First-principles data

C on O's site near the interface of amorphous Al2O3 on β-Ga2O3(-201), 3.4 Å into the β-Ga2O3 from interface 1 / TASK (remark: one site in one model; includes a wider rearrangement of the stack; an unsure charge correction; its depth differs with its charge; the same calculation in HSE06 missed its lab check) / ε(+4/+2) − E$_{VBM}$(β-Ga$_{2}$O$_{3}$) 1.88 eV
GaAs(110) with full OH coverage of the surface Ga sites and full H coverage of the surface As sites (one per site), reaction O-H* + AlMe3 → O-AlMe2* + CH4 (first ligand exchange), 1.35 nm² cell / RPBE//r2SCAN+rVV10 (remark: r2SCAN+rVV10 missed its lab check on barriers) / energy barrier measured from the adsorbed state 0.66 eV / transition-state energy relative to the separated reactants 0.20 eV / barrier for the back reaction of the adsorbed products 1.99 eV
clean Rh(111), band of the antisymmetric deformation of CH3 bonded to Al and Rh (one mode per cell) at the reacting site after the step AlMe3 → AlMe2* + Me*, 1.0 nm² cell / r2SCAN+rVV10 (remark: such values missed their lab check in r2SCAN+rVV10; the product may have lower forms) / harmonic frequency 1397 cm⁻¹ / harmonic frequency of the deuterated isotopologue (D replacing H) 1018 cm⁻¹
decomposition of SiHCl$_{3}$* to SiHCl$_{2}$* + Cl* over silicon-terminated NbSi$_{2}$(10$\bar{1}$2) with preadsorbed iodine (5.2 atoms/nm²), 1.53 nm² cell / r2SCAN+rVV10//rev-vdW-DF2 (remark: the same calculation in rev-vdW-DF2 missed its lab check on clean surfaces' barriers) / activation barrier for the back reaction starting from separately adsorbed products 2.19 eV / transition-state energy referenced to the vapour-phase reactant 1.16 eV
iron cluster containing 2 atoms, supported on platinum(111), lowest form found, unreacted with the surface / r2SCAN+rVV10 (remark: this method missed its lab check; includes a change of the slab's own moment; the program warned about an electronic state) / cluster binding energy per atom vs. separated adatoms on the surface (positive = bound) -0.07 eV / dissociation energy for loss of one atom as an isolated adatom -0.13 eV / E/atom above the bulk metal 0.27 eV / E$_{b}$ = (E$_{slab}$ + n E$_{atom}$ − E$_{cluster}$/slab)/n 4.61 eV
MoOF$_{4}$* → MoOF$_{3}$* + F* on Mo(110) precovered with 14.3 Zn/nm², 1.12 nm² cell / rev-vdW-DF2 (remark: this method missed its lab check on clean surfaces' barriers; DFT didn't follow the whole path) / activation energy (E$_{a}$) relative to the adsorbed reactant state 0.69 eV / transition-state energy referenced to the vapour-phase reactant -0.52 eV
IGZO (InGaZnO$_{4}$) (space group P2/m), Hf–W complex (Hf$_\text{In}$–W$_\text{In}$), with its cations ordered, on the In site with 6 O neighbours at a mean 2.19 Å and the In site with 6 O neighbours at a mean 2.19 Å, net spin 1 μB at charge +3 and 2 μB at charge +2, in a metastable form at charge +3 / r²SCAN (remark: the pair isn't bound at some charges) / generalised configuration coordinate offset ΔQ between the +3 and +2 charge states 2.01 amu^½ Å / peak atomic displacement for the +3/+2 charge-state pair 0.11 Å
adjacent Co-on-W and O-on-Se substitution pair in suspended monolayer 2H-WSe$_{2}$ / dielectric-dependent range-separated hybrid r2SCAN (remark: such values missed their lab check) / ε(-/2-) − E$_{v}$ 2.39 eV / E$_{c}$ − ε(-/2-) 0.19 eV / vacuum-referenced (-1/-2) charge transition level -3.38 eV
amorphous 3:2:1 indium-gallium-zinc oxide, O atom (bonded to 1 In, 1 Ga and 2 Zn; to 1 Ga and 2 Zn without the defect; 3.30 Å from the defect) at an O vacancy holding one H (charge +1; as H on metal; the missing O was bonded to 1 In, 1 Ga and 1 Zn; nearest metals Ga at 1.7 Å, In at 2.0 Å, Zn at 3.2 Å, Ga at 3.2 Å and In at 3.7 Å) / HSE06 on r2SCAN geometries (remark: such values missed their lab check; a learned potential made the glass; includes a lasting rearrangement of the glass; the sign means little, as η is near 1) / oxygen-17 quadrupolar coupling C_Q 2.22 MHz
titanium monosilicide (TiSi) (space group Pnma), disorder due to antisite defects, long-range order parameter 0.75, where 1 is ordered and 0 random, begun with parallel moments / GGA-PBEsol (remark: the lattice partly rebuilt itself on relaxing; a cell changed shape, which a film might not allow; relaxed without spin) / smallest nearest-neighbour separation between silicon atoms 2.30 Å / d$_{min}$(Si–Ti) 2.37 Å / smallest nearest-neighbour separation between titanium atoms 2.46 Å
alpha-cristobalite SiO$_{2}$ (101) surface carrying 4.9 × 10¹⁴ single silanols/cm², band of the bend of OH bonded to Si (mixed with the Si-O stretch of OH bonded to Si; motion of the slab's own bonds; the lower in wavenumber of 2 such; 3 modes per cell) at the reacting site after the step O-HfCl3* + glycol → O-HfCl2(OCH2CH2OH)* + HCl (earlier: HfCl4 binds at O-H and loses Cl as HCl), 1.6 nm² cell / r2SCAN+rVV10 (remark: the product may have lower forms) / assigned motion's contribution to the vibrational band 60 %
Si(100)-2×1 saturated with coadsorbed OH and H (one pair per dimer, all OH on one side of the row), reaction O-H* + O-InMe2* → (O)2InMe* + CH4 (later ligand exchange; following O-H* + InMe3 → O-InMe2* + CH4; the grafted In is bonded to one O and one OH of the surface), 1.18 nm² cell / r2SCAN+rVV10 / zero-point-energy contribution to the activation barrier -0.11 eV / ZPE correction to the reaction energy, to the separated products -0.02 eV
Si2CN4 (space group Aea2), Sb on C's site / HSE (remark: a charge may not be stable; the carriers may be the host's own; the host's gap may be too narrow; this method missed its lab check) / ε(-/2-) − E$_{v}$ 4.97 eV / E$_{c}$ − ε(-/2-) 0.81 eV / ε(2-/3-) − E$_{v}$ 4.98 eV / E$_{c}$ − ε(2-/3-) 0.80 eV
4H-SiC (space group P63mc), Be on C's site, 4H polytype, charge +1, spin 3/2, on the quasi-cubic site of C, about C3v symmetry, nucleus: Si with 4 C at 1.87 to 1.89 Å, 4.79 Å from the atom with the most spin, mean of 6 alike / PBEsol on HSE06 geometries (remark: this charge is never the stable one) / local spin population from Voronoi analysis 0.015 electrons
amorphous Ga-Zn-O with Ga:Zn = 1:2, Zn atom (neighbours O at 1.95, 1.96 and 2.05 Å; H at 1.64 Å; nearest metal Zn at 2.65 Å; 1.64 Å from the defect) at an O vacancy holding two H (charge +2; as one H on metal and a hydroxyl; the missing O was bonded to 1 Ga and 3 Zn; nearest metals Zn at 1.7 Å, Zn at 2.0 Å, Zn at 2.9 Å, Ga at 3.0 Å and Zn at 3.1 Å) / HSE06 on r2SCAN geometries (remark: such values missed their lab check; a learned potential made the glass; includes a lasting rearrangement of the glass) / ⁶⁷Zn C_Q 15.7 MHz / EFG asymmetry parameter η 0.83
Al(CH$_{3}$CH(CH$_{2}$)CH$_{3}$)2(CH$_{2}$CHCH$_{2}$) on Al-terminated Ni$_{2}$Al$_{3}$(10$\bar{1}$1) / detailed balance with unit sticking on RPBE//rev-vdW-DF2 (remark: the same calculation in rev-vdW-DF2 missed its lab check on binding energies; some starts fell apart, so it may be short-lived) / log10 of the rate constant for desorption in s⁻¹ at 200 °C 11.1 / log10 of the rate constant for desorption in s⁻¹ at 300 °C 12.6 / log10 of the rate constant for desorption in s⁻¹ at 400 °C 13.6
monoclinic ZrO$_{2}$($\bar{1}$11) hydroxylated to 4.5 bridged OH groups/nm², C atom (bonded to 3 H and C; one of 2 alike) of intact adsorbed acetone, coverage 0.75 per nm² / r2SCAN ΔSCF on r2SCAN+rVV10 geometries (remark: its lab check passed, but had no case like this; a bond of the surface opens) / C 1s core-level binding energy (CLBE, from the surface's pre-adsorption vacuum level, aligned to one measured peak) 289.60 eV
P substituted at the Ti position in non-crystalline TiSi, mean over sites / PBEsol on r2SCAN geometries (remark: not checked against measurements; a learned potential made the glass; some hops don't start from their lowest state; some hops differ from the host atom's; sites were chosen for an easy hop of the host's atom) / defect-pair binding energy with a neighbouring V_Ti (positive: attractive, negative: repulsive) -0.43 eV
otherwise H-covered Ge(001) with a (2×1) reconstruction, reaction SnCl2(g) → SnCl2* (addition to dangling bonds; the Sn atom bridges the two sites) at the two atoms of one dimer (bare Ge and bare Ge), 2.56 nm² cell / rev-vdW-DF2//r2SCAN+rVV10 (remark: r2SCAN+rVV10 missed its lab check on barriers; a barrierless path may exist; a lower path may exist) / energy barrier measured from the adsorbed state 0.82 eV / transition-state energy relative to the separated reactants -0.72 eV / energy barrier of the reverse step 0.11 eV
hydroxylated hexagonal La2O3(0001), with 10.0 OH per nm², reaction OH* + H2S → SH* + H2O (surface group's replacement), 1.20 nm² cell / HSE06-D3(BJ)//r2SCAN+rVV10 (remark: not checked against measurements) / adsorption energy before reaction, E(adsorbed) − E(separated) -0.53 eV
beta-gallium oxide (space group C2/m), Li–N complex (Li$_\text{Ga}$–N$_\text{O}$), charge +1, spin 1, on the Ga site with 4 O at a mean 1.84 Å and the O site with 3 Ga at a mean 1.91 Å, about C1 symmetry, nucleus: O with 3 Ga at 1.80 to 1.95 Å, 2.67 Å from the atom with the most spin / HSE / ¹⁷O A-tensor eigenvalue of smallest magnitude 1.24 MHz / intermediate-magnitude principal value of the ¹⁷O hyperfine tensor 1.64 MHz / largest-magnitude principal value of the ¹⁷O hyperfine tensor -6.23 MHz / core-polarization contribution to the ¹⁷O isotropic hyperfine coupling constant 1.81 MHz
amorphous In-Zn-O with In:Zn = 1:5, O atom (bonded to 1 In and 3 Zn at 1.94 to 2.18 Å), defect-free, quenched sample 5 / HSE06 on r2SCAN geometries (remark: such values missed their lab check; a learned potential made the glass) / oxygen-17 quadrupolar coupling C_Q 1.78 MHz
one Ne atom on free-standing monolayer 1H-WS2 with a vacancy of one W and three of its S neighbours (cut from the upper face) / transition-state theory on RPBE-D3(0) on r2SCAN+rVV10 geometries (remark: not checked against measurements; the defect has reconstructed, with an atom moved to another site; rough, by a factor of ten or more; no tunnelling) / log10 of the permeation rate per pore in s⁻¹ from the gas at 1 bar and 25 °C -39.6 / log10 of the permeation rate per pore in s⁻¹ from the gas at 1 bar and 400 °C -14.0
aqueous [Pt(NH2OH)2(H2O)2]²⁺, square planar, singlet, ligand bound by 2 amine N, protonated at O on N ×2; ligand, in any protonation state: hydroxylamine / B3LYP-D4/C-PCM with no outer waters / r(O–H) for the most positive H 0.975 Å / E$_{ZPE}$ 366.9 kJ/mol / platinum coordination number (CN) 4